formula & system & theory & remark & result \\
\hline
wurtzite CoO(0001) with 5.7 bridging OH per nm² (a model of cobalt's native oxide) versus methylated amorphous SiO2 (a model of SiOCH), with 2.8 Si-CH3 and 1.4 OH per nm² & initial uptake of bis(ethylcyclopentadienyl)ruthenium after the inhibitor butanethiol (100 Pa; a layer with a one-molecule gap in each cell wherever it stays), P_prec = 10 Pa & transition-state theory on optB88-vdW//r2SCAN+rVV10 (no better than guessing on published processes) & r2SCAN+rVV10 missed its lab check on sticking probabilities; first steps on ideal surfaces, not a film's selectivity; one patch of a glass that a learned potential made; the slab may have a lower form; this approach missed its lab check on selectivity; this method nearly closes the oxide's gap; uptake on SiOCH may be too high; uptake on oxidised Co may be too low & base-10 logarithm of the oxidized-Co-to-SiOCH uptake rate ratio at 250 °C -14.3; base-10 logarithm of the oxidized-Co-to-SiOCH uptake rate ratio at 350 °C -12.8 \\
aqueous cleavage of the Ge-O bond of GeH2(SiH3)-OH (a cluster model of SiGe) by OH⁻ & associative attack at 1 molar etchant, with 3 more water molecules included explicitly & ωB97M-V/SMD//B3LYP-D4 & this method missed its lab check; the change with temperature is unreliable & Gibbs energy of activation at 80 °C taken as the largest increase from the reactants or any preceding minimum 49.6 kJ mol⁻¹; decadic logarithm of the Eyring–Polanyi rate per bond in s⁻¹ at 80 °C with etchant at 1 mol dm⁻³ 5.5 \\